Q: What does PET-OMAD-S (machine-learned potential) give for Hg8Se5Te3 (P3m1)?
A: The mean atomic volume is 31.0 Å3/atom.

Q: What does TPSS give for TiVGe (P4/nmm) (remark: doubtful: it includes the strain energy of another functional's geometry)?
A: The formation energy from the elements is -0.63 eV atom⁻¹.

Task: estimate the DFT-LDA result for Cs3Ag2I (P4/mmm) (remark: doubtful: it relaxed to a cell whose proportions differ from the given one's by over 8%; without LO-TO splitting).
Answer: top zone-centre optical mode 85 cm-1

Q: What does GGA-PBEsol give for AlInSc₂ (Pmmm, No. 47)?
A: The Voigt-Reuss-Hill Poisson ratio ν_VRH is 0.258, the isotropic aggregate V_P is 5.371 km/s, the transverse wave speed c_T in a polycrystalline solid is 3.068 km/s and the elastic Debye temperature θ_D is 372.6 K.

Task: estimate the GGA-PBEsol result for Li₂NaO₄V (I-42m, No. 121).
Answer: total (electronic + ionic) dielectric constant 7.8

Task: estimate the r2SCAN meta-GGA result for RhNiCuGa (F-43m).
Answer: formation energy from the elements -0.34 eV atom⁻¹

Task: estimate the r2SCAN meta-GGA result for Ba₂Br₃IO₈ (C2, No. 5).
Answer: mean atomic volume 20.0 Å3/atom

Task: estimate the GGA-PBEsol result for Br₆Rb₂Zr (Fm-3m, No. 225).
Answer: mean atomic volume 33.2 Å3/atom